{"formula": "a-SiO2 with a surface OH coverage of 4.1 per nm²", "case": "tricarbonyl(trimethylenemethane)ruthenium adsorbed on a full inhibitor layer of butyl(dimethylamino)dimethylsilane (bound by SiMe2(nBu)(NMe2) + H* → SiC6H15* + C2H7N; 2.1 per nm²), less one molecule per cell,, in-plane cell area 1.45 nm², pressure of the gas 10 Pa", "xc": "transition-state theory on rev-vdW-DF2//r2SCAN+rVV10", "remark": "not checked against measurements; one patch of a glass that a learned potential made; the slab has a lower form; with estimated vibrations", "log10 of the equilibrium fractional coverage by the intact molecule, ignoring reactions (250 °C)": -9.0}
{"formula": "amorphous Si3N4 with 4.3 NH2 and 4.3 NH per nm²", "case": "RuO4 adsorbed on a full inhibitor layer of HCOOH (bound by HCOOH + NH2* → CHO2* + NH3; 4.3 per nm²), 1.16 nm² cell, gas at 10 Pa", "xc": "transition-state theory on r2SCAN+rVV10", "remark": "not checked against measurements; one patch of a glass that a learned potential made; the slab has a lower form; with estimated vibrations", "log10 of the equilibrium fractional coverage by the intact molecule, ignoring reactions (250 °C)": -7.1}
{"formula": "bare W(110)", "case": "tetrakis(tert-butoxo)hafnium adsorbed on a full inhibitor layer of 3-hexyne (bound by hexyne → C6H9* + ½ H2; 3.4 per nm²), 1.48 nm² cell, gas at 10 Pa", "xc": "transition-state theory on r2SCAN+rVV10", "remark": "not checked against measurements; with estimated vibrations", "log10 of the equilibrium fractional coverage by the intact molecule, ignoring reactions (250 °C)": -9.6}
{"formula": "a-HfO2 with a surface OH coverage of 6.7 per nm²", "case": "bis(ethylcyclopentadienyl)ruthenium adsorbed on a full inhibitor layer of trimethoxy(propyl)silane (bound by Si(nPr)(OMe)3 + H* → SiC5H13O2* + CH4O; 2.5 per nm²), in-plane cell area 1.19 nm², pressure of the gas 10 Pa", "xc": "transition-state theory on ωB97M-V//r2SCAN+rVV10", "remark": "not checked against measurements; one patch of a glass that a learned potential made; with estimated vibrations", "log10 of the equilibrium fractional coverage by the intact molecule, ignoring reactions (250 °C)": -6.7}
{"formula": "bare Ru(0001)", "case": "tetrakis(dimethylamido)hafnium adsorbed on a full inhibitor layer of methanethiol (bound by MeSH → CH3S* + ½ H2; 6.3 per nm²), less one molecule per cell,, 1.57 nm² cell, gas at 10 Pa", "xc": "transition-state theory on rev-vdW-DF2//r2SCAN+rVV10", "remark": "not checked against measurements; the inhibitors move aside, over an unknown barrier; with estimated vibrations", "log10 of the equilibrium fractional coverage by the intact molecule, ignoring reactions (250 °C)": -16.2}
{"formula": "bare (111) face of copper", "case": "pentakis(dimethylamido)tantalum adsorbed on a full inhibitor layer of acetic acid (bound by AcOH → C2H3O2* + ½ H2; 6.7 per nm²), in-plane cell area 1.48 nm², pressure of the gas 10 Pa", "xc": "transition-state theory on rev-vdW-DF2//r2SCAN+rVV10", "remark": "not checked against measurements; with estimated vibrations", "log10 of the equilibrium fractional coverage by the intact molecule, ignoring reactions (250 °C)": -11.9}
{"formula": "a-Al2O3 with a surface OH coverage of 7.2 per nm²", "case": "H2O adsorbed on a full inhibitor layer of acetic acid (bound by AcOH + OH* → C2H3O2* + H2O; 5.4 per nm²), in-plane cell area 1.11 nm², pressure of the gas 10 Pa", "xc": "transition-state theory on optB88-vdW//r2SCAN+rVV10", "remark": "r2SCAN+rVV10 missed its lab check on layers' densities and losses; one patch of a glass that a learned potential made; the slab has a lower form", "log10 of the equilibrium fractional coverage by the intact molecule, ignoring reactions (250 °C)": -4.1}
{"formula": "clean TiN (100) facet", "case": "H2O adsorbed on a full inhibitor layer of aniline (bound by aniline → C6H6N* + ½ H2; 4.5 per nm²), in-plane cell area 1.78 nm², pressure of the gas 10 Pa", "xc": "transition-state theory on optB88-vdW//r2SCAN+rVV10", "remark": "r2SCAN+rVV10 missed its lab check on layers' densities and losses", "log10 of the equilibrium fractional coverage by the intact molecule, ignoring reactions (250 °C)": -1.8}